formula	symmetry	system	theory	average distance from each atom to its closest neighbor [Å]	film thickness (nucleus to nucleus) [Å]	shortest interatomic distance d_min [Å]
Y₂O₃(001) surface	P-42₁c	11.7-Å-thick slab	DFT-PBEsol	2.103	10.57	2.015
Ta₂Se(100) surface	P4/nmm	6.7-Å-thick slab	DFT-PBEsol	2.622	5.344	2.581
NbTa₂C₃(10-10) surface	P-3m1	8.2-Å-thick slab	DFT-PBEsol	2.079	6.962	1.999
ZrOSe(001) surface	P2₁3	5.8-Å-thick slab	DFT-PBEsol	2.150	4.300	1.910
TiRuO₄(010) surface	Cmmm	13.3-Å-thick slab	DFT-PBE	1.920	12.65	1.809
NbP	I41md	(110) surface, 4.7 Å film	DFT-PBE	2.498	3.803	2.462
LaAlGe	I41md	(110) surface, 4.5 Å film	DFT (LDA)	2.648	3.130	2.445
Al₃GaN₄(11-20) surface	P3m1	6.3-Å-thick slab	DFT-PBE	1.840	4.886	1.790
MoWN(110) surface	Imma	4.5-Å-thick slab	DFT-PBE	1.991	3.262	1.938
face-centered cubic Ru(111) surface	-	6.5-Å-thick slab	DFT-PBEsol	2.600	4.192	2.600
NaYOS(11-20) surface	P3m1	8.5-Å-thick slab	DFT-PBEsol	2.184	6.599	1.891
CoZr₂P(010) surface	P2₁/m	5.5-Å-thick slab	DFT-PBE	2.430	3.728	2.238